First-principles data

Task: estimate the HSE06 hybrid DFT result for Ca2TiMoO6 (P-1).
Answer: calculated bandgap energy 1.47 eV

Task: estimate the r²SCAN shifted to the HSE06 gap result for CsGa(SeO4)2 (P-3).
Answer: photon energy at which the direct absorption coefficient reaches 1 μm⁻¹ 5.88 eV, calculated onset energy in excess of the band gap E_g 0.56 eV, photon energy at which the direct absorption coefficient reaches 10 μm⁻¹ 6.44 eV, absorption coefficient at 589 nm from direct transitions 0.00 per μm and limiting efficiency of a 0.5-micrometre-thick solar cell based on the direct absorption spectrum 0.0 %

Task: estimate the r²SCAN+rVV10 result for Ag2Mg3I8 (C2/m).
Answer: volume per atom 33.8 Å³ per atom

Q: What does r2SCAN meta-GGA give for L12 ZrRh3?
A: The n(Zr 4d) per atom summed over filled states is 2.9, the band center ε_4d − E_F of occupied Zr states is -2.89 eV, the n(Rh 4d) per atom summed over filled states is 8.2 and the band center ε_4d − E_F of occupied Rh states is -2.61 eV.